## alpha-quartz silica [P3221, #154], substitutional silver impurity at the silicon site (Ag_Si), charge -2, spin 1/2, about C2 symmetry, nucleus: O with 1 Si at 1.55 Å and 1 Ag at 2.19 Å, 2.19 Å from the atom with the most spin, mean of 2 alike
PBEsol on HSE06 geometries results
isotropic hyperfine interaction with the oxygen-17 nucleus: -35.8 MHz
A_dip(¹⁷O) (A∥ = A_iso + 2A_dip): -15.4 MHz
¹⁷O quadrupole coupling constant: -2.99 MHz
N↑ − N↓ in the atom's Voronoi cell: 0.098 electrons

## monoclinic hafnium oxide, substitutional manganese impurity at the hafnium site (Mn_Hf), charge -1, spin 2, about C1 symmetry, nucleus: O with 1 Mn at 1.93 Å and 2 Hf at 2.04 to 2.05 Å, 1.93 Å from the atom with the most spin
r²SCAN on HSE06 geometries results
remark: in a test radical the isotropic part was over 25% off the all-electron value
isotropic hyperfine interaction with the oxygen-17 nucleus: -1.60 MHz
A_dip(¹⁷O) (A∥ = A_iso + 2A_dip): 1.88 MHz

## α-alumina, interstitial carbon atom (C_i), charge +3, spin 1/2, about C1 symmetry, nucleus: O with 1 C at 1.36 Å and 3 Al at 1.91 to 2.17 Å, 1.36 Å from the atom with the most spin
HSE results
remark: a lower, rearranged state exists
isotropic hyperfine interaction with the oxygen-17 nucleus: -34.8 MHz
A_dip(¹⁷O) (A∥ = A_iso + 2A_dip): -15.4 MHz
¹⁷O quadrupole coupling constant: -7.52 MHz
EFG asymmetry parameter η: 0.41
N↑ − N↓ in the atom's Voronoi cell: 0.077 electrons
net s-electron spin within the atom's projector augmented-wave sphere: 0.004 electrons

## B4 zinc oxide, copper–vacancy complex (Cu_Zn–V_Zn), charge +1, spin 2, about C1 symmetry, nucleus: O with 3 Zn at 2.01 Å, 5.11 Å from the atom with the most spin
r²SCAN on HSE06 geometries results
remark: the ground state is unsure; sensitive to the k-mesh; in a test radical the isotropic part was over 25% off the all-electron value
isotropic hyperfine interaction with the oxygen-17 nucleus: -17.4 MHz
A_dip(¹⁷O) (A∥ = A_iso + 2A_dip): -20.4 MHz

## m-zirconia, vacancy on the oxygen sublattice (V_O), charge +1, spin 1/2, on the O site with 3 Zr at a mean 2.09 Å, about C1 symmetry, nucleus: O with 4 Zr at 2.13 to 2.31 Å, 6.09 Å from the atom with the most spin
PBEsol on HSE06 geometries results
isotropic hyperfine interaction with the oxygen-17 nucleus: -13.8 MHz
A_dip(¹⁷O) (A∥ = A_iso + 2A_dip): -1.41 MHz
¹⁷O quadrupole coupling constant: -0.91 MHz
N↑ − N↓ in the atom's Voronoi cell: 0.011 electrons

## rutile (titanium dioxide), substitutional aluminum impurity at the titanium site (Al_Ti), charge 0, spin 1/2, about C1 symmetry, nucleus: O with 2 Ti at 1.92 to 1.94 Å and 1 Al at 1.94 Å, 2.7 Å from the atom with the most spin
PBEsol on HSE06 geometries results
isotropic hyperfine interaction with the oxygen-17 nucleus: -3.02 MHz
A_dip(¹⁷O) (A∥ = A_iso + 2A_dip): -5.40 MHz
N↑ − N↓ in the atom's Voronoi cell: 0.034 electrons

## bixbyite In2O3 [Ia-3], C on O's site next to a vacancy of O, charge +1, spin 1/2, about C1 symmetry, nucleus: O with 4 In at 2.15 to 2.30 Å, 2.95 Å from the atom with the most spin
PBEsol on HSE06 geometries results
remark: this charge is never the stable one
isotropic hyperfine interaction with the oxygen-17 nucleus: -23.0 MHz
A_dip(¹⁷O) (A∥ = A_iso + 2A_dip): -9.30 MHz
¹⁷O quadrupole coupling constant: 2.98 MHz
N↑ − N↓ in the atom's Voronoi cell: 0.056 electrons